Computed values

a Ge dangling bond (backed by three Ge) near the interface of GeO2 on Ge(001), 0.9 Å into the Ge from interface 1, total charge 0, reaction: Ge-H + NH3 → Ge-NH2 + H2 by r2SCAN+rVV10 (remark: one path at one site in one model; an end point may not be fully relaxed; not checked against measurements) -> energy of the final state relative to the initial state 0.24 eV
near-interfacial V_O in model 2 of an amorphous HfO₂/SiO₂ bilayer, both layers amorphous, 1.8 Å into the amorphous HfO2 from interface 1, total charge 0, reaction: among the atoms of the O vacancy + H2, a step that breaks Hf-O, Hf-O, Hf-H, Hf-H, Hf-O and Hf-O and forms Hf-H, Hf-H, Hf-O and Hf-H by HSE06 hybrid DFT (remark: one path at one site in one model; not checked against measurements) -> energy of the final state relative to the initial state -0.79 eV
C dangling bond back-bonded to three Si atoms near the interface of SiO₂ on the polar faces of 4H-SiC (model 2), 0.8 Å into the 4H-SiC from interface 2, the C face, (000-1), of 4H-SiC against SiO2, total charge 0, reaction: C• + H2 → C-H + H by RPBE (remark: one path at one site in one model; the same calculation in HSE06 missed its lab check) -> energy of the final state relative to the initial state -0.16 eV
ordinary bond between two Si atoms near the SiO₂/Si(001) boundary in model 3, 1.6 Å into the Si from interface 1, total charge 0, reaction: Si-Si + NH3 → Si-NH2 + H-Si by RPBE (remark: one path at one site in one model; not checked against measurements) -> energy of the final state relative to the initial state 1.25 eV